DFT results

1. surface-fluorinated (-111)-oriented monoclinic HfO2 (fluorine areal density 18.3 nm⁻²), surface F atom (bonded to 3 Hf; 3.6 Å below the adsorbate-free surface's top heavy atom; one of 2 alike) beside intact adsorbed NMe3, at a coverage of 0.76/nm²: HSE06 ΔSCF on r2SCAN+rVV10 geometries (remark: its lab check passed, but had no case like this; the surface is metastable, as it has a lower form; a bond of the surface opens) F 1s core-level binding energy (CLBE, from the surface's pre-adsorption vacuum level, aligned to one measured peak) 692.86 eV